Crystal & Case & Theory & Average Ge-Ge bond length to the surface before the kick [angstrom] & pre-kick Ge-H bond length in the group [angstrom] & Total Bader charge of the group before recoil [e] \\
\hline
H-Ge(100)(2×1) with one Ge-H bond on each dimer atom & recoil ejection of GeH from the surface, 1.28 nm² cell at 0 K, GeH group kicked as a whole at 25° from the outward normal and a random open azimuth, 3 Ge-Ge bonds to the surface, its Ge 1.45 Å below the highest atom & r2SCAN & 2.47 & 1.55 & 0.00 \\